{"formula": "K2AgPBr6", "sg": "Fm-3m", "xc": "r2SCAN+rVV10, averaged at 300 K", "mean hole mass [mₑ]": 0.32}
{"formula": "monoclinic Hg₂UO₄", "sg": "P2/m", "xc": "r2SCAN+rVV10, averaged at 300 K", "mean hole mass [mₑ]": 2.13}
{"formula": "CrOBr", "sg": "Pmmn", "xc": "r2SCAN+rVV10, averaged at 300 K", "mean hole mass [mₑ]": 1.05}
{"formula": "Ruddlesden-Popper strontium orthotitanate", "xc": "r2SCAN, averaged at 300 K", "mean hole mass [mₑ]": 1.74}
{"formula": "rhombohedral LiTaN₂", "sg": "R3̄m", "xc": "r2SCAN, averaged at 300 K", "mean hole mass [mₑ]": 0.84}
{"formula": "orthorhombic K₂MgZnP₂", "sg": "Pmmn", "xc": "a calculation of effective masses (r2SCAN on HSE06's structure, without spin-orbit coupling)", "mean hole mass [mₑ]": 0.58, "density-of-states mass of the electrons [mₑ]": 0.21, "electron mass in the lightest direction [mₑ]": 0.21, "electron mass in the heaviest direction [mₑ]": 0.24, "electrons' distance to the next band at their edge [eV]": 0.57, "density-of-states mass of the holes [mₑ]": 1.10}
{"formula": "chalcopyrite CaGeN₂", "xc": "a calculation of effective masses (r2SCAN on HSE06's structure, without spin-orbit coupling)", "mean hole mass [mₑ]": 1.04, "density-of-states mass of the electrons [mₑ]": 0.32, "electron mass in the lightest direction [mₑ]": 0.29, "electron mass in the heaviest direction [mₑ]": 0.35, "electrons' distance to the next band at their edge [eV]": 1.29, "density-of-states mass of the holes [mₑ]": 1.27}
{"formula": "tetragonal TlAlO₂", "sg": "I4̄2d", "xc": "r2SCAN, averaged at 300 K", "mean hole mass [mₑ]": 1.70}
{"formula": "cubic K₃AuSO₄", "sg": "P4̄3m", "xc": "r2SCAN+rVV10, without spin-orbit coupling, averaged at 300 K", "mean hole mass [mₑ]": 0.83}
{"formula": "ZnAu2SiSe4", "sg": "I-4", "xc": "r2SCAN+rVV10, averaged at 300 K", "mean hole mass [mₑ]": 0.67}
{"formula": "monoclinic Hg₂P₃Cl", "sg": "C2/c", "xc": "a calculation of effective masses (r2SCAN on HSE06's structure, without spin-orbit coupling)", "mean hole mass [mₑ]": 0.60, "density-of-states mass of the electrons [mₑ]": 0.56, "electron mass in the lightest direction [mₑ]": 0.29, "electron mass in the heaviest direction [mₑ]": 0.44, "electrons' distance to the next band at their edge [eV]": 1.01, "density-of-states mass of the holes [mₑ]": 0.91}
{"formula": "orthorhombic antimony trioxide", "sg": "Iba2", "xc": "r2SCAN, averaged at 300 K", "mean hole mass [mₑ]": 1.20}
{"formula": "NbSeBr", "sg": "C2/m", "xc": "r2SCAN+D4, averaged at 300 K", "mean hole mass [mₑ]": 1.05}
{"formula": "monoclinic bismuth triiodide", "sg": "C2/m", "xc": "r2SCAN+D4, averaged at 300 K", "mean hole mass [mₑ]": 2.07}
{"formula": "wurtzite-derived magnesium germanium nitride", "xc": "r2SCAN, averaged at 300 K", "mean hole mass [mₑ]": 1.09}
{"formula": "LaSnSbO6", "sg": "P312", "xc": "r2SCAN, averaged at 300 K", "mean hole mass [mₑ]": 4.27}